Simulation summary

Task: estimate the r²SCAN result for a substitutional potassium impurity at the aluminum site in cubic AlOs (space group Pm-3m).
Answer: Bader charge on K 0.45 e, K site moment, m(K) 0 μ_B, Ω_rel 10.8 Å³, d_min(K-Os) 2.71 angstrom and d_min(K-Al) 3.01 angstrom